Calculated properties

According to rev-vdW-DF2, an ordered monolayer of the phosphonic acid C6H6F9O3P (R-PO(OH)2 → RPO3H* + H*, R = 1H,1H,2H,2H-perfluorohexyl, H* on a surface anion) on HfO₂(001) (monoclinic, clean surface) (1.9 × 10¹⁴ molecules/cm², 1 per cell) (remark: not checked against measurements; the surface may rebuild to a lower form; protons moved, so the layer isn't quite the equation's product; includes a rearrangement of the surface) has a reaction energy per molecule (from the uncoated surface and the gas, negative if favourable) of -4.72 eV and a reaction energy per area (from the uncoated surface and the gas, negative if favourable) of -8.9 eV/nm². At the PBEsol ΔSCF on r2SCAN+rVV10 geometries level, a C atom (bonded to 3 H and O) of intact adsorbed MeOH on clean amorphous Al₂O₃ surface (adsorbate coverage of 0.90 per nm²) (remark: not checked against measurements; one small patch, and a learned potential made the glass; at best metastable, as a reacted form is lower) shows a core-level C 1s binding-energy shift (relative to C bonded to 3 H and O in gaseous MeOH) of 0.94 eV. At the r2SCAN+rVV10 level, initially bare α-quartz SiO2(0001), closed by siloxane bridges, after replacing 3.5 O per nm² by 2 F each (1.44 nm² cell) (remark: a rebuilt layer, which a real surface needn't reach) shows a mean Bader charge before the modification (lifted surface Si bonded to 1 F of the added atoms) of 3.35 e, a mean Bader charge after the modification (lifted surface Si bonded to 1 F of the added atoms) of 3.36 e, a mean length of the intact back bonds to O before the modification (lifted surface Si bonded to 1 F of the added atoms) of 1.606 Å and a mean length of the intact back bonds to O after the modification (lifted surface Si bonded to 1 F of the added atoms) of 1.625 Å. At the DFT-HSE06 level, the (In_Si–Zn_Si) defect complex in diamond cubic Si (spin state with total moment 1 μB for defect charge 0 and 0 μB for defect charge -1) (remark: such energies were too low in their lab check) shows a vertical emission energy if radiative (electron capture at charge 0) of 0.84 eV, a vertical photoionization energy (electron release from charge -1) of 0.93 eV, a vertical emission energy if radiative (hole capture at charge -1) of 0.21 eV and a vertical photoionization energy (hole release from charge 0) of 0.30 eV. According to DFT-PBEsol, amorphous Cu2Al3 (melt-quenched) (remark: a learned potential made the glass) has a density of states at the Fermi level of 0.31 states/(eV atom) and an energy above the P-3m1 crystal of 0.081 eV/atom. According to DFT-PBEsol, the band of the N-H stretch of weakly hydrogen-bonded NH bonded to three Al (one mode per cell) at the reacting site before the step O-H* + HfCl4 → O-HfCl3* + HCl on OH/H-terminated AlN(101̄0) (one OH on each surface Al, one H on each surface N) (0.9 nm² supercell) (remark: not checked against measurements; rough, from few k-points) has an infrared intensity (per cell, summed over both in-plane directions) of 150 km/mol. At the r2SCAN ΔSCF level, an O atom (of a hydroxyl; neighbours Zn at 1.95 Å (which has 4 O), Zn at 1.95 Å (4 O), In at 2.64 Å (4 O); H at 0.979 Å; 0.98 Å from the defect) at interstitial H (charge -1; as a hydroxyl; nearest metals Zn at 2.3 Å, Zn at 2.4 Å, Ga at 2.6 Å, Zn at 2.8 Å and Ga at 3.1 Å) in non-crystalline In–Ga–Zn oxide with [In]:[Ga]:[Zn] = 1:2:1 (remark: a learned potential made the glass; metals trap two of the electrons, and in HSE06 such forms are almost never as stable as charge +1; without the cell's charged background, about 0.2 eV higher per unit of positive charge) shows a core-level O 1s binding-energy shift (relative to its element's mean in the defect-free film) of 0.51 eV. According to r2SCAN on HSE06 geometries, a Mn_Zr center in m-ZrO₂ (charge 0, spin 3/2, about C1 symmetry, nucleus: O with 1 Mn at 2.03 Å and 3 Zr at 2.18 to 2.29 Å, 2.03 Å from the atom with the most spin) has a quadrupole coupling eQVzz/h of ¹⁷O of -3.47 MHz and a net spin on the atom (in its Voronoi cell) of -0.011 electrons. At the rev-vdW-DF2 level, CH₃OH adsorbed on Ru(101̄5) already carrying 5.9 C₂H₅ adsorbates per square nanometre (1.35 nm² surface supercell) (remark: the layer has a lower arrangement that the search missed; the search may have missed a lower arrangement of the layer) shows a shortest bond from adsorbate O to surface Ru of 2.39 Å, a longest C-H bond length within the adsorbate of 1.10 Å, a C-O bond length within the adsorbate of 1.43 Å and a O-H bond length within the adsorbate of 1.00 Å. According to DFT-r2SCAN, an O atom (bonded to 1 In and 2 Ga; 3.58 Å from the defect) at an O vacancy holding one H (charge -1; as H on metal; the missing O was bonded to 1 In and 2 Ga; nearest metals Ga at 1.7 Å, Ga at 1.8 Å, In at 2.4 Å, Zn at 2.8 Å and Zn at 3.2 Å) in amorphous InGaZnO₄ (a-InGaZnO₄) (remark: not checked against measurements; a learned potential made the glass; metals trap two of the electrons, and in HSE06 such forms are almost never as stable as charge +1; without the cell's charged background, about 0.2 eV higher per unit of positive charge; with the core hole its sign may differ) has an initial-state O 1s binding-energy shift (relative to its element's mean in the defect-free film) of 0.37 eV and an initial-state O 1s binding-energy shift (relative to the same atom without the defect) of -0.06 eV.